DFT results

crystal & symmetry & case & functional & remark & result \\
\hline
tetragonal ZnIn$_2$Hf & I$\bar{4}$m2, #119 & - & HISS & - & elastic constant C$_{13}$ 52.45 GPa; elastic constant C$_{33}$ 147.6 GPa; elastic constant C$_{44}$ 51.90 GPa; Poisson's ratio (Voigt–Reuss–Hill average) 0.260; aggregate compressional wave velocity V$_P$ 4.093 km/s; polycrystalline shear wave velocity 2.332 km/s \\
tetragonal manganese aluminum & P4/mmm, #123 & P = 10 GPa & r²SCAN & doubtful; without LO-TO splitting & highest Γ-point phonon frequency 362 cm-1 \\